Simulation summary

Within r2SCAN meta-GGA, Hf2SrBaO6 [P4/mmm, no. 123] (+2% uniaxial strain parallel to [010]) (remark: doubtful) is found to have a hole mass (harmonic mean over directions) of 1.324 m_e.

InAl3O6 [Cm] (-1.5% biaxial strain in the (100) plane) was studied in WC, where its hole mass (harmonic mean over directions) equals 2.977 m_e.

Within GLLB-SC, SnZnO2 [P4mm] (at 4.5 GPa) (remark: doubtful) is found to have a hole mass (harmonic mean over directions) of 0.630 m_e.

ordered Ge1.5Si1.5N4 [Pm, no. 6] (applied [100]–[010] shear of +4.5%) was studied in GGA-PBE, where its hole mass (harmonic mean over directions) equals 1.194 m_e, its energy relative to the unstrained cell equals 5.749 meV/atom and its shear stress equals 3.486 GPa.